a-InGaZnO₄ obtained at a quenching rate of 3 K ps⁻¹, O atom (neighbours Ga at 1.86 Å (which has 5 O), In at 2.10 Å (5 O), In at 2.10 Å (5 O); 2.57 Å from the defect) at an O vacancy (charge 0; the missing O was bonded to 3 In and 1 Zn; nearest metals In at 1.4 Å, In at 2.0 Å, In at 2.7 Å, Zn at 2.7 Å and Ga at 3.1 Å) | r2SCAN ΔSCF (remark: not checked against measurements; a learned potential made the glass; it may ionize in a larger cell) | O 1s BE shift vs. mean O BE of the defect-free film -0.47 eV